Calculated properties

[HSE06+TS (on r2SCAN+rVV10's structures)] orthorhombic SiP, scheme: MBD, parts: layers: HSE06 exfoliation energy E_exf with TS dispersion correction = 21.6 meV/Å²
[HSE06+TS (on r2SCAN+rVV10's structures)] Sb2OSe2 in C2/m, #12, scheme: MBD-FI, parts: layers: HSE06 exfoliation energy E_exf with TS dispersion correction = 20.4 meV/Å²
[HSE06+TS (on r2SCAN+rVV10's structures, with its gain from restacking)] ScAlTe3 in Ama2, #40, scheme: MBD-FI, parts: layers: HSE06 exfoliation energy E_exf with TS dispersion correction = 18.9 meV/Å²